Calculated properties

Within harmonic transition-state theory on r2SCAN+rVV10//rev-vdW-DF2, the reaction Mo(CH2CHCH2)Cp(CO)2* + O* → Mo(CH2CHCH)Cp(CO)2* + OH* on Mo(110) precovered with 4.6 O per nm² (1.75 nm² cell) (remark: the same calculation in rev-vdW-DF2 missed its lab check on clean surfaces' barriers; may be too fast, as any rise to the separated fragments isn't counted) is found to have a log10 of the forward rate constant in s⁻¹ (200 °C, per site at unit coverages) of -3.1, a log10 of the forward rate constant in s⁻¹ (300 °C, per site at unit coverages) of -0.3 and a log10 of the forward rate constant in s⁻¹ (400 °C, per site at unit coverages) of 1.7.

an N vacancy with added O near the interface of Si3N4 on the polar faces of Al0.25Ga0.75N (3.9 Å into the Al0.25Ga0.75N from interface 1, the metal face, (0001), of Al0.25Ga0.75N against Si3N4) was studied in HSE06 (remark: one site in one model), where its net spin moment (charge state 0) equals 1 μB, its length of the O atom's shortest bond, to Ga (charge state 0) equals 1.886 Å, its intrinsic atomic orbital (IAO) charge of the O atom (charge state 0) equals -0.73 e and its largest Hirshfeld spin of one atom, on Ga (charge state 0) equals 0.31 μB.

Pt_i (intralayer) in free-standing monolayer 2H-MoTe2 was studied in HSE06 (remark: such values missed their lab check), where its transition level above valence band (0/-1) equals 1.20 eV, its transition level below conduction band (0/-1) equals 0.37 eV and its transition level relative to the vacuum level (0/-1) equals -4.02 eV.

anatase TiO2(001) with 3.1 O nm⁻² substituted by S, starting from the clean surface (lateral cell area of 1.28 nm²) was studied in RPBE//r2SCAN+rVV10 (remark: the starting surface has a lower form), where its shift of the vacuum level from the unmodified surface (against the potential deep in the slab) equals 1.09 eV.

Within r2SCAN, an O vacancy with 2 N in place of 2 O beside it near the interface of Al2SiO5 on GaN(0001) (0.8 Å into amorphous Al2SiO5 from interface 1 (Ga face, (0001), of GaN)) (remark: one site in one model; a metastable level in HSE06; involves a charge at which two N have bonded as N2 or its anion; the defect moves or rebonds away from this site; includes a wider rearrangement of the stack; an unsure charge correction; its depth differs with its charge; the same calculation in HSE06 missed its lab check) is found to have a transition level above valence band of GaN (+2/+1) of 1.64 eV.

The Pt_Zr defect in baddeleyite (zirconium dioxide) (charge -3, spin 1/2, about C1 symmetry, nucleus: Zr with 7 O at 2.08 to 2.31 Å and 1 Pt at 2.79 Å, 2.79 Å from the atom with the most spin) was studied in DD-PBE0 on HSE06 geometries (remark: not checked against measurements; this charge is never the stable one), where its quadrupole coupling eQVzz/h of ⁹¹Zr equals 17.8 MHz.

A nearest-neighbor V_S–Nb_Mo pair in 2H-molybdenum disulphide (P63/mmc, hexagonal) (2H polytype, at the measured lattice, charge -1, atom: Mo with 5 S at 2.37 to 2.40 Å, 2.4 Å from the defect) was studied in PBEsol ΔSCF on r2SCAN geometries (remark: such values missed their lab check, which had only other elements), where its core-level Mo 3d binding-energy shift (relative to the perfect crystal) equals -0.66 eV.

The Ag_Ge defect in rutile germania (P42/mnm, tetragonal) (net magnetization 0 μB (q = +1), 1 μB (q = 0), metastable geometry for q = +1) was studied in HSE06 + one-dimensional multiphonon theory (remark: from an extrapolated curve; other routes probably dominate; such values missed their lab check badly, and real capture can be far faster), where its direct multiphonon capture cross-section at 300 K (electron capture at charge +1) equals 6.7e-23 cm², its direct multiphonon capture cross-section at 150 K (electron capture at charge +1) equals 4.5e-23 cm², its direct multiphonon capture cross-section at 450 K (electron capture at charge +1) equals 2.6e-22 cm², its direct multiphonon capture coefficient at 300 K (electron capture at charge +1) equals 1.5e-15 cm³/s and its activation energy of the capture cross-section near 300 K (electron capture at charge +1) equals 0.06 eV.

The etch step *GaBr + HBr(g) → *GaBr-Br + H (on 1 As), where Br is shared with Ga (HBr splitting its H-Br bond; once the site has reacted with 1 HBr) on uncovered In0.5Ga0.5As (110) crystal face (periodic slab with a lateral area of 1.46 nm²) was studied in rev-vdW-DF2//r2SCAN+rVV10 (remark: not checked against measurements; a barrierless path may exist; a higher saddle may lie on the way; the alloy is an ordered stand-in; the molecule first splits at other atoms; the saddle covers only a later part of the step; the saddle covers only part of the step), where its reverse barrier equals 0.13 eV.

the reaction of HfH(CH3O)3 with H2 to form HfH2(CH3O)2 and CH3OH in the gas phase was studied in PBE0-D3(BJ)//ωB97X-D3(BJ) (remark: the same calculation in ωB97M-V missed its lab check on transition metals' reaction enthalpies), where its reaction enthalpy at 298 K equals 171.3 kJ/mol.

Cu(Me-amd) + CH3 → Cu(CH3NC(CH3)NCH2) + CH4 in the gas phase (Me-amd: N,N'-dimethylacetamidinate) was studied in ωB97M-V//ωB97X-D3(BJ) (remark: this method missed its lab check on transition metals' reaction enthalpies), where its reaction enthalpy at 298 K equals -103.7 kJ/mol, its Gibbs energy of reaction at 100 °C and 1 bar equals -96.9 kJ/mol, its Gibbs energy of reaction at 200 °C and 1 bar equals -95.2 kJ/mol, its Gibbs energy of reaction at 300 °C and 1 bar equals -93.4 kJ/mol and its Gibbs energy of reaction at 400 °C and 1 bar equals -91.7 kJ/mol.

Within DD-r2SCAN, a nearest-neighbor Zr_Al–Sc_Al pair in wurtzite aluminum nitride (P63mc, hexagonal) (minimum-energy configuration at every charge state) (remark: not checked against measurements) is found to have a relaxation volume (charge +1, Fermi level at the valence band top) of 15.3 Å³, a relaxation volume (charge +1, Fermi level at the conduction band bottom) of 22.3 Å³, a slope of the formation energy with tensile biaxial strain in the (001) plane (charge +1, Fermi level at the valence band top) of -340 meV/%, a slope of the formation energy with tensile strain under uniaxial stress along [100] (charge +1, Fermi level at the valence band top, minimum over orientations) of -127 meV/% and a slope of the formation energy with tensile strain under uniaxial stress along [100] (charge +1, Fermi level at the valence band top, maximum over orientations) of -118 meV/%.

Within B3LYP-D4/C-PCM, the first transition state in the aqueous cleavage of the Si-O bond of SiF3-OTi(OH)3 (a cluster model of a silicate of Ti) by water (3 further explicit waters, in pure water, associative path; at this point: Si-O forms and H transfer) is found to have a Si-O distance (bond to the leaving group) of 1.617 Å, a magnitude of the imaginary frequency of 577 cm-1, a Si-O distance (forming bond) of 1.892 Å and an angle between the forming bond and the bond to the leaving group of 89 degrees.

Within rev-vdW-DF2, the bond-breaking step that turns adsorbed CH3CH(CH2)CH3 into adsorbed CH3C(CH2)CH3 plus hydrogen adatom on Al/Ru-terminated RuAl(110) is found to have a C-H distance in the transition state (breaking bond) of 1.53 Å, a magnitude of the transition state's imaginary frequency (rigid slab) of 720 cm-1, a net Bader charge on the adsorbate in the transition state of -0.40 e and a zero-point correction to the forward barrier of -0.10 eV.

the reaction Ni(tmeda)(C2H5)Cl* → Ni(tmeda)(C2H4)Cl* + H* on Al-terminated NiAl(100) (tmeda: tetramethylethylenediamine) was studied in optB88-vdW//rev-vdW-DF2 (remark: this method puts whole depositions too far uphill; a bond is so stretched that an adsorbate may be little more than its pieces; a pose with a barely broken bond is lower), where its reaction energy (each species adsorbed separately) equals -1.11 eV.

Within HSE06 on r2SCAN+rVV10 geometries, the polar Pca2₁ phase of Hf0.5Zr0.5O2 with 3.12 cat.% La and 3.12 cat.% P (cell and ions relaxed to zero stress, single Hf15Zr15LaPO64 SQS cell) (remark: not checked against measurements) is found to have a theoretical band gap (counting any defect levels) of 5.4 eV.

Within harmonic transition-state theory on r2SCAN+rVV10//rev-vdW-DF2, the reaction Si2H6* → 2 SiH3* on Si-terminated Mo3Si(110) precovered with 3.0 CO per nm² (simulation cell of 1.35 nm² in the surface plane) (remark: the same calculation in rev-vdW-DF2 missed its lab check on clean surfaces' barriers) is found to have a log10 of the backward rate constant in s⁻¹ (300 °C, per site at unit coverages) of 3.6 and a log10 of the reaction probability per collision from the gas (300 °C, if the layer doesn't block it) of 0.0.

One H2 molecule in amorphous WO3 (at one cell's bottleneck, centred 3.45 Å from the nearest atom of the undisturbed glass, closest contact H to O 3.09 Å, at the transition state) was studied in r2SCAN+rVV10 (remark: a learned potential made the glass; its cells are open ones, with large voids; the top is approximate, as no saddle converged), where its harmonic wavenumber of the guest with the glass held still (highest mode) equals 4400 cm-1.

Within r2SCAN, Li on Ga's site next to S on N's site in wurtzite GaN (P63mc) (net spin 1 μB at charge 0 and 0 μB at charge -1) is found to have a mass-weighted displacement ΔQ between the charge states (0/-1) of 1.34 amu^½ Å and a largest displacement of an atom between the charge states (0/-1) of 0.11 Å.

The reaction As-As + HF → As-F + H-As of one molecule with one As-As bond in amorphous As2Se3 (at one 2.55 Å bond picked for a low transition state, with the attacked As bonded to 2 Se and 1 As, and the leaving As to 2 Se and 1 As at angles of 101° and 103° to the bond) was studied in r2SCAN+rVV10 (remark: not checked against measurements; a learned potential made the glass), where its energy of the molecule beside the bond before it reacts (relative to the free gas and the empty glass) equals -0.46 eV.

Reacted SiMe2Cl2 (split into C2H6ClSi (on Hf and O) and Cl (on Hf)) on bare monoclinic-phase HfO2 (-111) substrate (adsorbed at an areal density of 0.76/nm²) was studied in r2SCAN on r2SCAN+rVV10 geometries (remark: other products may be lower), where its shift of the vacuum level by the adsorbate (relative to the adsorbate-free surface) equals -0.31 eV.

The band of the bend of OH bonded to In (mixed with the torsion of OH bonded to Si; Si-O stretch of OH bonded to In and Si; 2 modes per cell) at the reacting site before the step In-O-H* + HfCl4 → In-O-HfCl3* + HCl (earlier: InMe3 binds at O-H and loses Me as CH4, then H2O replaces the grafted group's Me with OH, releasing CH4 (twice)) on low-cristobalite SiO2(101) (single-silanol coverage: 4.9 nm⁻²) (lateral cell size 1.6 nm²) was studied in r2SCAN+rVV10 (remark: not checked against measurements), where its infrared intensity (per cell, field normal to the surface) equals 27 km/mol.

Within PBEsol on r2SCAN geometries, Re diffusion via vacancies in Ti2CN (I41/amd, tetragonal) (ordered compound, not a random alloy, X_Ti–V_Ti pair (X = migrating atom)) (remark: the same calculation in r2SCAN missed its lab check; diffusion in real samples may be far faster) is found to have an activation energy of diffusion with equilibrium vacancies (against bulk Ti) of 10.11 eV.

Within CCSD(T)//ωB97X-D3(BJ), the gas-phase dissociative electron attachment e⁻ + MoCp(NH2)2 → Mo(NH2)2 + Cp⁻ (remark: not checked against measurements; a ground state's spin is unsure) is found to have a thermochemical threshold energy at 0 K of 1.69 eV.